- wurtzite AlN, Pt_Al, charge -2, spin 1/2, about C1 symmetry, nucleus: N with 3 Al at 1.80 to 1.85 Å and 1 Pt at 2.18 Å, 2.18 Å from the atom with the most spin: PBEsol on HSE06 geometries ¹⁴N Fermi contact hyperfine constant 8.73 MHz, axial part b of the ¹⁴N hyperfine interaction (A∥ = a_iso + 2b) 5.55 MHz, ¹⁴N NQCC 1.93 MHz, atomic spin population (Voronoi partitioning) 0.117 electrons